Calculated properties

DFT-r2SCAN gives La3TaPd12 (P4/mmm, No. 123) an interband ε_2 at 3 eV of 22 and an interband ε_2 at 5 eV of 12. DFT-r2SCAN gives CuAlTeO6 (P42nm, No. 102) a m_e* (DOS) of 17 m0, a 300 K effective density of conduction-band states N_C of 1.7e+21 cm⁻³, a CB1–CB2 separation within the CBM spin channel of 0.00 eV, an effective mass (holes) of 1.6 m0, an effective hole mass for density of states calculations of 1.5 m0 and an effective valence band density of states (300 K) of 4.7e+19 cm⁻³. DFT-r2SCAN predicts that Sr2AcBiO6 (P21/c) has a r2SCAN E_g w/o SOC of 2.41 eV. DFT-r2SCAN gives VGe2 (Fddd) a shear modulus G of 64.2 GPa, a tensile modulus of 165 GPa, a negative ratio of transverse to axial strain of 0.29, a density ρ of 6.91 g/cm3, a bulk modulus of 129 GPa and an elastic anisotropy index Aᵁ of 0.25. DFT-r2SCAN predicts that La2IrPt3Sb4 (P-4m2, No. 115) has an atomic volume of 23 Å³/atom. r2SCAN+rVV10 gives LaY5Te6 (C2/m, No. 12) a bare conduction-electron plasma energy E_p of 4.82 eV, a minimum unscreened plasma energy over polarizations of 4.45 eV, a lowest plasmon frequency of 15.82 eV, a quasi-static Q_LSPR (−ε_1/ε_2) at 633 nm of 0.59, a total solar absorptance of an opaque surface of 44 % and a visible transmittance T_vis at a film thickness of 10 nm of 75 %. r2SCAN+rVV10 gives (C4H4N2)(C2I2F4) (P-1) a m_e* (DOS) of 9.7 m0, a 300 K effective density of conduction-band states N_C of 7.6e+20 cm⁻³, an energy separation between the two lowest conduction bands of 0.38 eV, an effective mass (holes) of 1.6 m0, an effective hole mass for density of states calculations of 6.0 m0 and an effective valence band density of states (300 K) of 3.7e+20 cm⁻³. DFT-r2SCAN gives NiPtP (P21/m, No. 11) an electric field gradient V_zz at Ni of -0.73 ×10²¹ V/m², a nickel electric field gradient (EFG) asymmetry parameter of 0.99, a modulus of the nickel nuclear quadrupole coupling e²Qq/h of 2.85 MHz, a highest Ni NQR frequency of 1.64 MHz, an electric field gradient V_zz at P of 1.10 ×10²¹ V/m² and a phosphorus electric field gradient (EFG) asymmetry parameter of 0.86. DFT-r2SCAN gives InGa7Sn2 (Cmmm) a calculated fundamental gap including spin–orbit effects of 0.00 eV. DFT-r2SCAN gives SrAgGe (P-6m2, No. 187) an atomic volume of 25 Å³/atom. DFT-r2SCAN gives Na2CdOTe (P4/mmm) a formation energy per atom of -1.1 eV atom⁻¹. DFT-r2SCAN gives antiperovskite Ca3SnO (Pm-3m) a bulk modulus B of 60 GPa.